DFT results

compound; symmetry; method; remark; E_mix (ref. Na2PdH4 and Ag2PdH4, both I4/mmm) [meV per atom]
PdAgNaH4; I-4m2, #119; SevenNet-0 (machine-learned potential); doubtful: the cell and its end members may not have kept one structure; 5.220